Simulation summary

Crystal & Space group & System & Functional & Remark & Result \\
\hline
orthorhombic perovskite YGaO3 & - & substitutional phosphorus on the oxygen site (P_O) (4-fold site), substituted fraction x = 1/24 & BEEF-vdW & doubtful & calculated largest energy gap near the Fermi level 1.805 eV \\
In5AlP2As4 & P3m1 & neutral P vacancy (next to 4 In), 48-atom cell & r2SCAN+rVV10 & doubtful: the moment doesn't fit the electron count, so bands are partly filled on this k-mesh & M_tot per cell 0.556 μB; maximum site-projected spin moment 0.040 μB \\
niobium molybdenum silicide NbMoSi & Pnma, no. 62 & - & r2SCAN & - & N(E) within ~0.4 eV of E_F 0.645 states/eV per atom \\
Cs2Fe2TeI7 & P1, no. 1 & middle pair & HSE06 & not the ground state; doubtful: it includes the strain energy of another functional's geometry & pair interaction energy E_int (negative values indicate attraction) -0.786 eV \\
Ba-Sr-Pt-Ga compound BaSrPt2Ga2 & P-3m1, no. 164 & (11-20)-oriented surface, film thickness 4.4 Å & r2SCAN & doubtful & N(E) within ~0.2 eV of E_F 0.400 states/eV per atom \\
Ta-Ir-Rh compound TaIrRh & P63/mmc, no. 194 & - & PET-OMAD-S (machine-learned potential) & - & volume per atom 14.9 Å³ per atom \\
Ni3Sb2As2 & P21/c, no. 14 & (010)-oriented surface, film thickness 9.5 Å & r2SCAN & - & electron work function 4.77 eV \\
AgIn2AsSe2 & I-4m2, no. 119 & (100)-oriented surface, film thickness 4.3 Å & r2SCAN & - & mean nearest-neighbour distance 2.546 Å; film thickness (nucleus to nucleus) 3.981 Å; shortest interatomic contact 2.489 Å \\
SnHfNb2S8 & P2/m & neutral Sn-on-S antisite (next to 1 Nb and 2 Sn), 24-atom cell & HSE06+D3(BJ) & - & N(E) within ~0.4 eV of E_F 0.249 states/eV per atom \\
Al2O3 & Pbcn & Cd substituting for Al, 1 in 16 & optB88-vdW+U+SOC & - & M_tot per cell 0.998 μB; maximum site-projected spin moment 0.174 μB; largest single-atom μ_orb (magnitude) 0.009 μB \\
AsP3 & R3, no. 146 & neutral arsenic self-interstitial (As_i), 36-atom supercell & mBJ & - & calculated largest energy gap near the Fermi level 0.376 eV; calculated gap between the highest occupied and lowest unoccupied levels 0.000 eV \\
Hf3Zr2S5Se5 & Cm, no. 8 & 2D sheet, 2L & LDA & doubtful & VBM depth below vacuum 5.93 eV \\